First-principles data

PET-OMAD-S (machine-learned potential) run on G-phase Al12Mn, substitutional cadmium impurity at the aluminum site, substituted fraction x = 1/24 finished: substitutional energy = 0.49 eV
r²SCAN run on FeLaBa2O6 (Fm-3m) (remark: not the ground state) finished: a = 8.391 Å
r²SCAN run on CoTiGe2 (P4/nmm), (100) slab, t_film = 7.4 Å finished: calculated band gap Eg = 0.00 eV
r²SCAN run on Y2Cu2GeSn (P3m1), (11-20) surface, 4.4 Å film finished: surface energy γ = 1.33 J m⁻²
r2SCAN+D3(BJ) run on ThBrCl (P2_1/m), substitutional iodine impurity at the bromine site, substituted fraction x = 1/8 finished: substitutional energy = 0.67 eV
r²SCAN run on La4Hf2TiO12 (R-3) (remark: doubtful) finished: effective mass of electrons = 2.95 m_0
SevenNet-l3i5 (machine-learned potential) run on Ni3PdAu2Zn2 (Fmmm) finished: Debye temperature from elastic constants = 263.5 K
MVS run on Au2SiTe4, (101) surface slab, slab thickness of about 10 Å, surface indexed in the ordered cell finished: work function φ = 5.18 eV
r²SCAN run on InPd2Pu2 (P4/mbm), (100) slab, t_film = 11.1 Å (remark: not the ground state) finished: net spin moment = 2.18 Bohr magnetons per atom
r²SCAN run on GaInSb2 (P3m1), substitutional cadmium impurity at the indium site, substituted fraction x = 1/9 finished: a = 4.461 Å, unit cell dimension c = 7.401 Å, average distance from the dopant site to its 4 nearest neighbors = 2.776 Å, lattice volume change on a per-atom basis = -0.602 %
HSE06 run on MgLa2CoC (P4/mmm), neutral C interstitial, 30-atom cell finished: electronic density of states near the Fermi level (within about 0.4 eV) = 0.472 states/eV per atom
HSE06 run on PdPt6Ru (P4/mmm) finished: electronic density of states near the Fermi level (within about 0.4 eV) = 0.998 states/eV per atom
MGGAC run on NaO2 (Pa-3), (110) slab, t_film = 7.7 Å finished: E_vac − E_VBM = 4.33 eV
TM run on VNb5 (C2/m), (010) slab, t_film = 6.8 Å (remark: doubtful) finished: electronic density of states near the Fermi level (within about 0.2 eV) = 1.300 states/eV per atom
r²SCAN run on La5CS4, (110) film, about 13 Å thick ({210} on the underlying cubic axes), with Y for the outermost La finished: work function φ = 2.54 eV
r2SCAN+rVV10 run on Au2Nb (P6/mmm), substitutional lead impurity at the niobium site, substituted fraction x = 1/9 (remark: doubtful) finished: substitutional energy = 1.87 eV
PBEsol run on BaSr4Nb4O15 (P3m1) finished: E_form = -3.06 eV/atom
HSE06 run on PdNiF6 (R-3), (10-10) surface, 4.3 Å film finished: net spin moment = 0.42 Bohr magnetons per atom
PET-OMAD-S (machine-learned potential) run on VTi2N3 (P2_1/m), (010) slab, t_film = 7.4 Å finished: surface energy γ = 2.76 J m⁻²
r²SCAN run on Ga2CuPdBa (Cmme), substitutional gold impurity at the palladium site, substituted fraction x = 1/6 finished: electronic density of states near the Fermi level (within about 0.4 eV) = 0.496 states/eV per atom
r²SCAN run on Si4C3Ge (Amm2) finished: a = 3.206 Å, cell parameter along the b axis = 6.660 Å, unit cell dimension c = 9.445 Å
r2SCAN+rVV10 run on In2GaAl4P7 (Imm2) finished: calculated widest band gap in the vicinity of the Fermi level = 1.580 eV, calculated energy of the lowest unoccupied state relative to the highest occupied state = 1.580 eV
HSE06+D3(BJ) run on Hf2STe3 (C2/m), isolated sheet, 1 ML finished: E_vac − E_VBM = 4.96 eV
HSE06 run on SnGeSe4 (P-42c) finished: calculated band gap Eg = 1.50 eV